Simulation summary

crystal	symmetry	functional	remark	result
monoclinic In$_5$Pt$_2$Zr$_4$	P2/m, no. 10	r2SCAN meta-GGA	-	second-order elastic constant C$_{44}$ 68.4 GPa; second-order elastic constant C$_{55}$ 45.1 GPa; second-order elastic constant C$_{66}$ 70.9 GPa; second-order elastic constant C$_{15}$ -14.4 GPa; second-order elastic constant C$_{25}$ -5.2 GPa; second-order elastic constant C$_{35}$ 6.4 GPa
tetragonal AgPt$_9$Ta$_2$	P4/mmm, no. 123	r2SCAN meta-GGA	-	R(450 nm) 62 %; R(550 nm) 59 %; R(633 nm) 60 %; R(650 nm) 60 %
Cs2NaAmF6	Fm-3m	r2SCAN meta-GGA	-	energy separation to the next valence band of the same spin 0.00 eV
orthorhombic InSc$_2$B$_2$	Cmmm, no. 65	r2SCAN meta-GGA	metallic, and in good metals electrons carry most of the heat	B/G 1.27; longitudinal elastic wave velocity (v$_l$) 6.74 km s⁻¹; transverse acoustic velocity 4.18 km s⁻¹; average speed of sound 4.61 km s⁻¹; Debye temperature (Θ$_D$) 561 K; minimum phonon thermal conductivity 1.4 W/m·K
Mn2CrGa	P4/mmm	r2SCAN meta-GGA	-	average net Bader charge per Mn atom 0.16 e; average net Bader charge per Cr atom 0.26 e; average net Bader charge per Ga atom -0.58 e
cubic ordered TaW$_{0.5}$Mo$_{0.5}$	Fm$\bar{3}$m, no. 225	r2SCAN meta-GGA	-	formation enthalpy -0.15 eV atom⁻¹
rhombohedral BSe	R3m, no. 160	r²SCAN+SOC	-	spin splitting ΔE$_{VB}$ 0.00 meV; SOC-induced conduction-band spin splitting 0.00 meV
rhombohedral Mo$_2$Ba$_3$O$_9$	R$\bar{3}$c, no. 167	r²SCAN+SOC	-	spin splitting ΔE$_{VB}$ 0.00 meV; valence-band spin-splitting coefficient α 0.00 eV Å; SOC-induced conduction-band spin splitting 0.00 meV; spin-splitting coefficient α for conduction electrons 0.00 eV Å